Calculated properties

crystal; symmetry; system; theory; remark; highest-frequency Γ mode without LO–TO splitting [1/cm]
S1 Se1 W1; -; two-dimensional structure, strained +2.4% along both in-plane axes; Stillinger-Weber (force field); without LO-TO splitting; 483
Ag2 Ba1 Se2; I4/mmm, no. 139; -; r2SCAN; without LO-TO splitting; 166
cubic perovskite PbZrO3; -; at a pressure of 8 GPa; PET-OMat-S (machine-learned potential); without LO-TO splitting; 583
Pb2 Se1 Te1; R-3m, no. 166; at a pressure of 0.5 GPa; AM05; without LO-TO splitting; 126